| compound | functional | remark | 0 K thermochemical limit for the reaction [eV] |
|---|---|---|---|
| gas-phase dissociative ionization e⁻ + MoO2Cl(NMe2) → MoO2(NMe2) + Cl⁺ + 2 e⁻ | B2GP-PLYP-D3(BJ)//ωB97X-D3(BJ) | not checked against measurements | 17.39 |
| the gas-phase ion-pair formation e⁻ + FeF2 → FeF⁺ + F⁻ + e⁻ | B2GP-PLYP-D3(BJ)//ωB97X-D3(BJ) | not checked against measurements | 10.55 |
| the gas-phase ion-pair formation e⁻ + WCl2(NH2) → WCl2⁺ + NH2⁻ + e⁻ | PBE0-D3(BJ)//ωB97X-D3(BJ) | not checked against measurements | 11.71 |
| I atom elimination from AlBrI upon gas-phase electron capture to leave the AlBr⁻ anion | CCSD(T)//ωB97X-D3(BJ) | not checked against measurements | 1.24 |